PBEsol predicts that a (010) slab of orthorhombic In3Mg2Ca3 (Immm, orthorhombic) (t_film = 9.8 Å) has a density of states within about 0.2 eV of the Fermi level of 0.551 states/eV per atom.
SOGGA gives Mn on the Co site (Mn_{Co}) in hexagonal CoPdGe (P-62m, hexagonal) (1 out of 9) (remark: not the ground state; doubtful: it includes the strain energy of another functional's geometry) a substitution energy of -0.50 eV.
PET-OMat-S (machine-learned potential) gives In substituting for Ti in TiSe2 (C2/m) (1 in 12) (remark: doubtful: it includes the strain energy of another functional's geometry) a substitution energy of 2.92 eV.
r2SCAN+rVV10 predicts that Fe on the Ru site (Fe_{Ru}) in rhombohedral RuCoSr3O6 (R-3c, rhombohedral) (1 out of 4) has a net spin moment of the cell of 20 μB and a largest spin moment on one atom of 2.691 μB.
r2SCAN predicts that Cr on the vanadium site (Cr_{V}) in cubic Mo3V (Fm-3m, cubic) (1 out of 8) has a lattice constant a of 6.206 Å, a mean distance from the doped site to its 8 nearest neighbours of 2.674 Å and a change in volume per atom of -0.327 %.
r2SCAN predicts that neutral antisite Br on the Tl sublattice (Br_{Tl}) in tetragonal PdTl2Br4 (P4/mmm, tetragonal) (28-atom supercell) has a net spin moment of the cell of 1.907 μB and a largest spin moment on one atom of 0.838 μB.
PBEsol predicts that MgCdHf2Ti2O10 (Cm) has a median energy of the optical transitions of 7.088 eV and an energy of mixing from MgHfTiO5 and CdHfTiO5 in the Cmc21 structure of 3.480 meV/atom.
PET-OMat-S (machine-learned potential) gives orthorhombic Sn2Ni (Pnma, orthorhombic) (remark: without LO-TO splitting) a highest zone-center phonon frequency of 216 cm-1.
HSE12 predicts that a (110) slab of tetragonal Al3ZnNi4 (P4/mmm, tetragonal) (t_film = 6.1 Å) (remark: doubtful: it includes the strain energy of another functional's geometry) has a surface energy of 1.71 J/m2.
r2SCAN predicts that Cl on the Se site (Cl_{Se}) in hexagonal SnHf4C2Se (P-6m2, hexagonal) (1 out of 4) (remark: doubtful) has a substitution energy of 0.66 eV.
r2SCAN+D3(BJ)-ATM gives a (10-10) slab of hexagonal AlCu3 (P63/mmc, hexagonal) (t_film = 8.9 Å) a density of states within about 0.2 eV of the Fermi level of 0.288 states/eV per atom.
r2SCAN predicts that Bi on the Si site (Bi_{Si}) in cubic FeCrSi (F-43m, cubic) (1 out of 16) has a lattice constant a of 5.351 Å, a mean distance from the doped site to its 4 nearest neighbours of 2.479 Å and a change in volume per atom of 2.280 %.